DFT results

Compound	Space group	Case	Method	Remark	Result
β-Si3N4	P6_3/m	Pt_Si, ground-state configuration in each charge state	DFT (r2SCAN)	not checked against measurements	relaxation volume of the defect with charge 0 6.3 Å^3; rate of change of formation energy with (001) in-plane biaxial tensile strain at charge 0 -186 meV/%; minimum ∂E_form/∂ε over orientations, uniaxial tension along [100] with lateral relaxation, charge state 0 -233 meV/%; strain sensitivity of the defect formation energy under [100] uniaxial tensile stress, signed maximum over orientations (q = 0) 45 meV/%
one Ta atom replacing one Si atom 0.4 Å under the Si-terminated (10-12) face of TaSi2	-	-	rev-vdW-DF2	-	vertical position of Ta above the clean surface's outermost atoms -0.10 angstrom; off-center displacement of Ta 0.28 angstrom; closest tantalum–silicon contact distance 2.64 angstrom; nearest Ta–Ta distance for the Ta atom 2.75 angstrom; net Bader charge of Ta 0.37 e; largest atomic displacement in the host lattice 0.45 angstrom
a-SiO2 with an OH site density of 4.1 sites/nm²	-	reaction O-H* + SiMe3(NMe2) → O-SiMe3* + HNMe2 (SiMe3(NMe2) = (dimethylamino)trimethylsilane), cell footprint 1.45 nm²	HSE06-D3(BJ)//r²SCAN+rVV10	not checked against measurements; one patch of a glass that a learned potential made; the slab has a lower form	reaction energy with the products still adsorbed, referenced to the separated reactants -1.57 eV; ΔEr for non-interacting reactants going to non-interacting products -1.00 eV; overall reaction energy, separated reactants to separated products (annealed surface) -1.10 eV; desorption energy of the gaseous by-product 0.58 eV
surface reaction C2H2_ads → CHC_ads + H_ads on Ti5Si3(0001), Si/Ti termination	-	-	optB88-vdW//rev-vdW-DF2	not checked against measurements; the program warned about an electronic state	reaction energy for separately adsorbed reactants and products -0.62 eV
w-AlN with 50% Sc on the cation sublattice, ordered as complete columns parallel to c	-	Al24Sc24N48 supercell, zero stress, monodomain	DFT (r2SCAN)	-	C11 287 GPa; C12 157 GPa; C13 136 GPa; C33 145 GPa; C44 108 GPa
the aqueous cleavage of the Sn-O bond of Sn(OH)3-OZn(OH)(H2O)2 (a cluster model of an oxide of In, Ga, Zn or Sn, such as IGZO or ITO) by acid hydrolysis with H3O⁺	-	3 further explicit waters, etchant at 1 mol/L, hydrolysis	ωB97M-V/C-PCM//B3LYP-D4	this method missed its lab check; the metal has fewer neighbors than in many solids, so may react far more easily than its film; the metal may hold too few waters; ωB97M-V's barriers on metals are below measured ones; forms with a further bridge, which can be much lower, were left out	Gibbs free energy barrier at 25 °C (largest rise from the reactants or any preceding minimum) 80.8 kJ/mol; decadic logarithm of the Eyring–Polanyi rate per bond in s⁻¹ at 25 °C with etchant at 1 mol dm⁻³ -1.4
amorphous In-Ga-Zn-O (In:Ga:Zn = 4:2:3)	-	Ga atom (with a share of the trapped electrons; neighbours O at 1.87, 1.90 and 1.97 Å; nearest metal In at 2.65 Å; 1.51 Å from the defect) at an O vacancy (charge 0; the missing O was bonded to 1 In and 2 Ga; nearest metals Ga at 1.5 Å, In at 1.7 Å, Ga at 2.9 Å, In at 3.0 Å and Zn at 3.2 Å)	DFT (r2SCAN)	such values missed their lab check; a learned potential made the glass	⁷¹Ga C_Q 23.7 MHz; electric field gradient asymmetry parameter 0.82
aqueous cleavage of the Si-O bond of Si(OH)3-OSiH3 (a cluster model of SiO2) by water (helped by NH4⁺)	-	extra explicit waters: 3, etchant: 1 M, mechanism: associative	r²SCAN-D4/SMD//B3LYP-D4	this method missed its lab check	G(reactant complex) − G(separated reactants) at 25 °C 12.0 kJ/mol; G_rel of the 1st intermediate (adduct, T = 25 °C, referenced to separated reactants) 70.3 kJ/mol; Gibbs free energy of the second intermediate (adduct) relative to the separated reactants at 25 °C 76.1 kJ/mol; relative free energy of the product complex (PC) at 25 °C, with the sum of the isolated reactants set to zero 27.7 kJ/mol